Calculated properties

CsBaRh4Ge4 (P4/nmm); r²SCAN; net spin moment 0.00 μB per atom
RbSrPd4 (F-43m); LDA; net spin moment 0.00 μB per atom
ScMg2 (P-3m1); r²SCAN (remark: the magnetic order is undecided); net spin moment 0.18 μB per atom
YAgTe2 (P3m1); r²SCAN+rVV10; net spin moment 0.00 μB per atom
rorisite (calcium fluorochloride) (P4/nmm); r²SCAN; net spin moment 0.00 μB per atom
LaYAl2O6 (P21/m); r²SCAN; net spin moment 0.00 μB per atom
ZrTiN2 (R-3m); r²SCAN; net spin moment 0.00 μB per atom
CeRh2In (Fm-3m); PBE; net spin moment 0.10 μB per atom
Cu3Au-type Pt3Zn; PBE; net spin moment 0.00 μB per atom
Li2PdH (P3m1); r²SCAN; net spin moment 0.00 μB per atom
CaYPd2 (Fm-3m); PBE; net spin moment 0.00 μB per atom
Cd4SiTe6 (Cc); r²SCAN+rVV10; net spin moment 0.00 μB per atom
stannite-type CuZn2GaSe4; r²SCAN+rVV10; net spin moment 0.00 μB per atom
AcPd2Zn2 (I4/mmm); r²SCAN; net spin moment 0.00 μB per atom
rock-salt NaF (Fm-3m); r²SCAN; net spin moment 0.00 μB per atom
Hf2P3Se (P4/nmm); r²SCAN+rVV10; net spin moment 0.00 μB per atom
Na3ScBr6 (C2); r²SCAN+rVV10; net spin moment 0.00 μB per atom
CaRuSi (P4/nmm); PBE; net spin moment 0.00 μB per atom
Cu4AuSc5O10 (C2/m); HSE06; net spin moment 0.00 μB per atom
Nb5GaSn3 (P63/mcm); r²SCAN; net spin moment 0.00 μB per atom
RaPt2 (P6/mmm); PBE; net spin moment 0.00 μB per atom
K4NaAlO4 (I-4); PBE; net spin moment 0.00 μB per atom
AlHF2 (P1); r²SCAN; net spin moment 0.00 μB per atom
Ni2Ga2Si (I4/mmm); r²SCAN; net spin moment 0.00 μB per atom
KPb3F7 (R3m); r²SCAN; net spin moment 0.00 μB per atom
MnP-type nickel germanide; r²SCAN; net spin moment 0.00 μB per atom
Na3YSc2O6 (C2/m); r²SCAN; net spin moment 0.00 μB per atom
LiLa2FeO6 (C2/m); r²SCAN+U; net spin moment 0.00 μB per atom
La2HfSe5 (Pbam); r²SCAN; net spin moment 0.00 μB per atom
ThSiN (R-3m); r²SCAN+D4; net spin moment 0.00 μB per atom
CuAu-ordered silver indium sulfide; r²SCAN; net spin moment 0.00 μB per atom
BiTiO3Br (C2/m); optB86b-vdW; net spin moment 0.00 μB per atom